Sc₆Se₂S₃ (space group C2/m), Cl substituting for S (site 2 of 2), sublattice concentration 1/9 by r²SCAN -> a-axis lattice constant 6.410 Å, unit-cell parameter b 11.14 Å, lattice constant c 6.485 Å, average distance from the dopant site to its 6 nearest neighbors 2.720 Å, volume change per atom -0.060 %
Mg2Rh (space group P-62m), Li substituting for Mg (12-fold site), 1 in 18 by rVV10 (remark: doubtful: it includes the strain energy of another functional's geometry) -> substitution energy E_sub 0.3 eV
1T-SnSSe, neutral S vacancy, calculated in a cell of 27 atoms by rev-vdW-DF2 -> average outward breathing displacement of the defect's nearest neighbours 0.076 Å, maximum host-atom displacement Δr_max 0.799 Å
MgMoIr₂ (space group P4/mmm), Pt substituting for Ir, sublattice concentration 1/16 by mBEEF -> density of states N(E) averaged over approximately E_F ± 0.4 eV 0.527 states/eV per atom
Ba₃AlO₅ (space group I4/mcm), Pb substituting for Al, sublattice concentration 1/8 by optB86b-vdW (remark: doubtful: it includes the strain energy of another functional's geometry) -> substitution energy E_sub 5.5 eV
InSb3SeTe5 (space group R3m) by r²SCAN+D3(BJ) -> a-axis lattice constant 4.224 Å, lattice constant c 60.52 Å
SrAgTeF (space group P4/nmm) by r²SCAN+SOC -> ΔH_f -2.2 eV atom⁻¹
Ir2RhCo3 (space group P3m1), (11-20) surface, 3.9 Å film by vdW-DF-C09 -> magnetic moment per atom 0.9 μB/atom
Mg₃Y₃AgZn₂ (space group P6̄2m) by SevenNet-l3i5 (machine-learned potential) (remark: doubtful: it relaxed to a cell whose proportions differ from the given one's by over 8%) -> volume 23 A^3/atom
Y2CuGa (space group P4/mmm), (110) surface, 12.1 Å film by LDA -> electron work function 3.6 eV
CaY2GaO (space group P4/mmm) by r²SCAN -> C33 147.6 GPa, C44 55.13 GPa, isotropic Poisson ratio (VRH) 0.209, polycrystalline longitudinal elastic wave velocity v_l 5.691 km s⁻¹, transverse sound velocity v_t of the polycrystalline aggregate 3.450 km s⁻¹, elastic Debye temperature θ_D 413.1 K
CoPdNi₂ (space group P4/mmm), (110)-oriented surface, thickness t = 7.3 Å by HSE12s (remark: doubtful: the cells may be in different spin or electronic states, so their differences needn't come from the stated change) -> magnetic moment per atom 1.1 μB/atom